Calculated properties

We ran ωB97M-V/SMD//B3LYP-D4 on intermediate 2 of the AlCl2(H2O)-NHAl(OH)2(H2O) + HF2⁻ reaction in water (Al–N scission, cluster model of AlN) (3 further explicit waters, etchant at 1 mol/L, a path on which the metal first binds the new group; at this point: with the bond whole and a new group other than water on the metal) and found that its Wiberg bond order between the central Al and the leaving N is 0.45, its partial charge on the central Al from IAO population analysis is 1.33 e and its IAO partial charge of the leaving nitrogen atom is -1.06 e.